DFT results

ordered Zr₀.₅Ti₀.₅Ta₆W [Fm3̄], uniaxial [110] strain of +3%
functional: EAM (force field)
strain energy per atom: 6.430 meV/atom
uniaxial normal stress (compression negative): 3.834 GPa

TiPdNi4 [F-43m], -1.2% uniaxial strain along [001]
functional: PET-OMat-S (machine-learned potential)
strain energy per atom: 1.193 meV/atom
uniaxial normal stress (compression negative): -2.606 GPa

C₄H₅BrClN₃ [P1̄], (001) plane strained biaxially by +4.5%, remaining dimensions unchanged
functional: r2SCAN+rVV10
strain energy per atom: 3.992 meV/atom
mean biaxial stress (tension positive): 0.975 GPa

La₂Cu₂O₅ [Pbam], (001) biaxial strain, ε = -2.4%
functional: MACE-MPA-0 (machine-learned potential)
strain energy per atom: 9.799 meV/atom
mean biaxial stress (tension positive): -5.403 GPa

ordered Sn₂Ge₀.₅Si₀.₅C [Pm], uniaxial [100] strain of +1.5%
functional: SevenNet-l3i5 (machine-learned potential)
strain energy per atom: 0.849 meV/atom
uniaxial normal stress (compression negative): 0.769 GPa

rhombohedral cadmium metastannate, uniaxial [11̄00] strain of +1.2%
functional: r2SCAN+D3(BJ)-ATM
strain energy per atom: 1.034 meV/atom
uniaxial normal stress (compression negative): 2.137 GPa

Ge6SnTe8 [R-3], +2.25% shear strain between [11-20] and [0001]
functional: r2SCAN+rVV10
strain energy per atom: 0.408 meV/atom
shearing stress (τ): 0.194 GPa

BaSrNi2Sn2 [Cm], -0.75% biaxial strain in the (001) plane
functional: PET-MAD-S 1.6 (machine-learned potential)
strain energy per atom: 0.722 meV/atom
mean biaxial stress (tension positive): -0.569 GPa

CoPt3 [Pm-3m], +0.75% uniaxial strain along [110]
functional: MEAM (force field)
strain energy per atom: 0.506 meV/atom
uniaxial normal stress (compression negative): 1.482 GPa

SnSi₄Ge₄C [Cm], (100) plane strained biaxially by +2.25%, remaining dimensions unchanged
functional: GFN1-xTB (tight binding)
strain energy per atom: 11.76 meV/atom
mean biaxial stress (tension positive): 3.842 GPa

Y6AsP4Bi [C2/m], +1.6% uniaxial strain along [001]
functional: MACE-MPA-0 (machine-learned potential)
strain energy per atom: 2.200 meV/atom
uniaxial normal stress (compression negative): 1.802 GPa

platinum(II,IV) oxide [Pm3̄n], uniaxial [001] strain of -0.5%
functional: SG4
strain energy per atom: 0.234 meV/atom
uniaxial normal stress (compression negative): -1.024 GPa

Ta₁₁W [Cmmm], (001) biaxial strain, ε = +3%
functional: PET-OMAD-S (machine-learned potential)
strain energy per atom: 12.85 meV/atom
mean biaxial stress (tension positive): 4.291 GPa

beta-InSe [P63/mmc], -1% biaxial strain in the (0001) plane
functional: SevenNet-l3i5+D3(BJ) (machine-learned potential)
strain energy per atom: 1.556 meV/atom
mean biaxial stress (tension positive): -0.854 GPa

Zr₈MnNi [C2/m], uniaxial [010] strain of -1.5%
functional: PET-OMat-S (machine-learned potential)
strain energy per atom: 1.541 meV/atom
uniaxial normal stress (compression negative): -1.627 GPa

HgMg4Se2Te3 [R3m], -0.8% uniaxial strain along [11-20]
functional: MACE-MPA-0+D3(BJ) (machine-learned potential)
strain energy per atom: 0.238 meV/atom
uniaxial normal stress (compression negative): -0.311 GPa

Sn8S4SeTe3 [C2/m], +2% uniaxial strain along [001]
functional: GGA-PBEsol
strain energy per atom: 1.766 meV/atom
uniaxial normal stress (compression negative): 1.087 GPa

Sn₂Te₃ [R3̄m], (0001) plane strained biaxially by +3.6%, remaining dimensions unchanged
functional: rev-vdW-DF2
remark: doubtful
strain energy per atom: 19.56 meV/atom

Mg₆RhPt₅ [Cmmm], uniaxial [010] strain of -3%
functional: PET-MAD-S 1.6 (machine-learned potential)
strain energy per atom: 3.019 meV/atom
uniaxial normal stress (compression negative): -2.351 GPa

indium vanadate-V, (001) biaxial strain, ε = +2.4%
functional: PET-OMAD-S (machine-learned potential)
strain energy per atom: 9.778 meV/atom
mean biaxial stress (tension positive): 5.717 GPa

LaBiS [P4/nmm], (001) plane strained biaxially by -2.4%, remaining dimensions unchanged
functional: GGA-PBEsol
strain energy per atom: 21.99 meV/atom
mean biaxial stress (tension positive): -5.620 GPa

tetradymite-type Sb2SeTe2 [R-3m], -2% biaxial strain in the (11-20) plane
functional: vdW-DF-cx
strain energy per atom: 6.421 meV/atom
mean biaxial stress (tension positive): -1.802 GPa

stannite Cu2ZnSiTe4 [I-42m], +1.6% biaxial strain in the (001) plane
functional: GGA-PBEsol
strain energy per atom: 2.771 meV/atom
mean biaxial stress (tension positive): 1.082 GPa

Ga5N2P2As [Imm2], +2% uniaxial strain along [010], other dimensions held
functional: MACE-MPA-0 (machine-learned potential)
strain energy per atom: 3.153 meV/atom
uniaxial normal stress (compression negative): 2.893 GPa